Computed values

## Sn [P4/nmm]
PET-OMat-S (machine-learned potential) results
highest zone-centre vibration of the computed cell: 98.74 cm⁻¹

## Pb2ZrGeO6 [Amm2], 50% unlike-species pairs, Amm2 ordering
SevenNet-0+D3(BJ) (machine-learned potential) results
highest zone-centre vibration of the computed cell: 809.1 cm⁻¹
energy relative to the Pmm2 order: 13.23 meV/atom

## Ni [I4/mmm]
DFT (PBE) results
highest zone-centre vibration of the computed cell: 287.5 cm⁻¹
largest spin moment on one atom: 0.132 μB
experiment: Ni (fcc, Fm-3m): ordered moment 0.6 μB (for Ni, 0 K, neutron diffraction)

## Sn2SiGeO8 [Pmmn]
rigid-ion Morse (force field) results
highest zone-centre vibration of the computed cell: 966.1 cm⁻¹
energy relative to the Imm2 order: -3.448 meV/atom

## Pb4SSeTe2 [C2]
PET-OMat-S (machine-learned potential) results
highest zone-centre vibration of the computed cell: 177.1 cm⁻¹
energy relative to the Pmm2 order: 5.171 meV/atom

## ZrTaF6 [Fm-3m]
MACE-MPA-0 (machine-learned potential) results
highest zone-centre vibration of the computed cell: 367.2 cm⁻¹

## ZnO [R-3m], keeping the NiO lattice
DFT (PBE) results
highest zone-centre vibration of the computed cell: 566.5 cm⁻¹

## MgZnSe2 [Fd-3m]
PET-OMat-S (machine-learned potential) results
highest zone-centre vibration of the computed cell: 270.9 cm⁻¹
energy relative to the R-3m order: 0.005 meV/atom

## ordered Na0.5Li0.5Se [P3m1]
PET-OMAD-S+D3(BJ) (machine-learned potential) results
highest zone-centre vibration of the computed cell: 275.4 cm⁻¹
energy relative to the P63/mmc order: 1.755 meV/atom

## CuFeOS [Pm]
PET-OMat-S (machine-learned potential) results
remark: doubtful: it relaxed to a cell whose proportions differ from the given one's by over 8%
highest zone-centre vibration of the computed cell: 436.2 cm⁻¹

## Tl2InSbS4 [P-42m]
PET-OMAD-S (machine-learned potential) results
highest zone-centre vibration of the computed cell: 339.6 cm⁻¹
energy relative to the I-42m order: 0.540 meV/atom

## SrYCoO4 [Cmcm], 78% unlike-species pairs, Amm2 ordering
MACE-MPA-0 (machine-learned potential) results
highest zone-centre vibration of the computed cell: 463.3 cm⁻¹
energy relative to the I4mm order: 22.44 meV/atom

## CsKAgInCl6 [P4/nmm]
PET-MAD-S 1.6 (machine-learned potential) results
highest zone-centre vibration of the computed cell: 297.2 cm⁻¹
energy relative to the F-43m order: -2.561 meV/atom

## MgO [P4/mmm]
rev-vdW-DF2 results
highest zone-centre vibration of the computed cell: 649.7 cm⁻¹

## NaTaO3 [R3c]
PET-OMat-S (machine-learned potential) results
highest zone-centre vibration of the computed cell: 926.2 cm⁻¹

## Fe [I4/mmm], -1.2% equibiaxial strain in (110)
MEAM (force field) results
highest zone-centre vibration of the computed cell: 248.7 cm⁻¹
energy relative to the unstrained cell: 4.185 meV/atom
mean in-plane stress, positive in tension: -4.322 GPa

## LiCuO [Cmme]
DFT (PBE) results
highest zone-centre vibration of the computed cell: 696.5 cm⁻¹
hole mass (harmonic mean over directions): 0.830 m_e

## GeSc2Se2Te2 [C2]
PET-OMat-S (machine-learned potential) results
highest zone-centre vibration of the computed cell: 260.4 cm⁻¹
energy relative to the Imm2 order: -3.015 meV/atom

## MnPtS2 [P-3m1]
SevenNet-l3i5 (machine-learned potential) results
remark: not the ground state
highest zone-centre vibration of the computed cell: 313.4 cm⁻¹

## SnWO5 [Pmn2_1]
PET-OMAD-S (machine-learned potential) results
highest zone-centre vibration of the computed cell: 958.2 cm⁻¹

## TlGaTeSe [Ama2]
MACE-MPA-0 (machine-learned potential) results
highest zone-centre vibration of the computed cell: 227.5 cm⁻¹
energy relative to the Ima2 order: 0.287 meV/atom

## ordered Sn0.25Si0.75O2 [Pmm2]
rigid-ion Morse (force field) results
highest zone-centre vibration of the computed cell: 1054 cm⁻¹
energy relative to the Immm order: 12.85 meV/atom

## Li2SrTaNbO7 [Cmcm]
SevenNet-l3i5 (machine-learned potential) results
highest zone-centre vibration of the computed cell: 866.3 cm⁻¹
energy relative to the I4mm order: 0.539 meV/atom

## ZrO2 [Pbcn]
DFT (PBEsol) results
highest zone-centre vibration of the computed cell: 756.5 cm⁻¹